According to DFT (r2SCAN), Mn2SeTe (P2/m) (-3% uniaxial strain along [001]) has an atomic volume of 22.1 Å³/atom.

At the DFT-PBE level, SrGaGeH (P3m1) (remark: without LO-TO splitting) shows a maximum zone-center phonon frequency (no LO-TO splitting) of 1094 cm^-1.

According to GLLB-SC, a 2D slab of BO$_2$N (+0.5% uniaxial strain in its plane, at right angles to a shortest lattice vector) has a theoretical direct band gap of 1.800 eV.

In the lab, InP (F-43m) shows a bulk modulus of 72.5 GPa. At the DFT-PBE level, InP shows a compression modulus of 59 GPa.

According to MACE-MPA-0+D3(BJ) (machine-learned potential), TiSiO$_4$ (F$\bar{4}$3m) has a modulus of rigidity (Hill average) of 25.99 GPa, a modulus of elasticity (Hill average) of 72.10 GPa, a single-crystal elastic constant C11 of 127.8 GPa, a single-crystal elastic constant C12 of 95.69 GPa, a single-crystal elastic constant C44 of 35.91 GPa and a Voigt-Reuss-Hill Poisson ratio ν$_{VRH}$ of 0.387.

At the DFT-PBE level, CoTi$_2$Al (R3m) shows a net magnetization of 0.06 μB/atom.

According to WC, Ti$_3$VC$_4$ (Pm$\bar{3}$m) has a N(E) within ~0.2 eV of E$_F$ of 0.301 states/eV per atom.

At the DFT-PBE level, Pb$_2$SnSe$_3$ (P$\bar{3}$m1) (at 2 GPa) shows a softest optical mode frequency at q = 0 (negative if unstable) of 43.23 cm^-1.